{"compound": "Al2GaSe2S", "system": "2D slab", "method": "PET-OMat-S (machine-learned potential)", "mixing enthalpy ΔH_mix with respect to Ga3Se2S and Al3Se2S in the same 2D structure [meV per atom]": -10.89}
{"compound": "AlGa2Se2S", "system": "2D slab", "method": "DFT-LDA", "mixing enthalpy ΔH_mix with respect to Ga3Se2S and Al3Se2S in the same 2D structure [meV per atom]": -2.614}